Task: estimate the r²SCAN result for V5Ru in Cmmm.
Answer: bulk modulus 223 GPa

Q: What does r²SCAN give for YCoIrSi2 in I-4m2, No. 119?
A: The states at the Fermi level is 0.37 per eV per atom.

Task: estimate the r²SCAN result for YAuSb in P63/mmc, No. 194.
Answer: electrons per atom (filled shells, Sb 5p) 3.9 and band centre from the Fermi level (filled shells, Sb 5p) -3.76 eV

Q: What does r²SCAN give for Sr4MgGa2 in R-3m, No. 166?
A: The magnetisation is 0.012 T and the spin polarisation at Fermi level is -39 %.

Q: What does r²SCAN+SOC give for HgZnP2O7 in C2?
A: The valence spin splitting is 5 meV, the valence spin splitting coefficient α is 0.09 eV Å and the conduction spin splitting is 0.00 meV.

Task: estimate the r²SCAN+rVV10 result for C18H48Ge4Si in R3, No. 146.
Answer: shear modulus 5.5 GPa, Young's modulus 13.9 GPa, Poisson ratio 0.27, density 1.52 g/cm³, hydrostatic bulk modulus 10.0 GPa and universal anisotropy index 0.53

Q: What does r²SCAN give for AuAs4 in P21/c, No. 14?
A: The resistivity times mean free path along worst axis is 40.3 ×10⁻¹⁶ Ω m².

Q: What does r²SCAN give for Ba2Cu3InGe4 in P-4m2, No. 115?
A: The interband ε2 (0.5 eV) is 66, the interband ε2 (0.75 eV) is 26, the interband ε2 (1 eV) is 16, the interband ε2 (1.25 eV) is 12, the interband ε2 (1.5 eV) is 12 and the interband ε2 (2 eV) is 14.

Q: What does r²SCAN give for Mo5Al in C2/m, No. 12?
A: The permittivity at 633 nm (ε1) is 4.2 and the permittivity at 633 nm (ε2) is 36.

Q: What does r²SCAN give for BaAl2GeSi in P3m1, No. 156?
A: The quadrupole coupling size (Ge) is 1.37 MHz, the highest NQR line (Ge) is 0.228 MHz, the field gradient Vzz (Si) is -0.80 ×10²¹ V/m² and the field gradient's asymmetry (Si) is 0.00.

Task: estimate the r²SCAN result for Rb2AgRhF6 in Fm-3m, No. 225.
Answer: electron density of states mass 2.1 m_e, effective density of conduction states at 300 K 7.7e+19 per cm³, distance to the next conduction band 1.01 eV, hole mass 20 m_e, hole density of states mass 30 m_e and effective density of valence states at 300 K 4.2e+21 per cm³

Task: estimate the r²SCAN result for LaRuAl4 in Pmma, No. 51.
Answer: mean interband ε2 from 800 to 2500 nm 22